w-Al0.67Sc0.33N(0001) capacitor (Al(111) electrodes, shorted, V = 0), 8 cation planes thick, ordered alloy with zigzag chains of the rarer cation, fcc Al strained to fit the film, abrupt single-domain model, with 1/3 N added for each outermost cation at its top interface; PBEsol on r2SCAN+rVV10 geometries (remark: not checked against measurements; an electrode reconstructed); interface-averaged electron Schottky barrier in the up-polarized state minus that in the down-polarized state -0.11 eV; energy of the up-polarized state relative to the down-polarized state 0.08 J m-2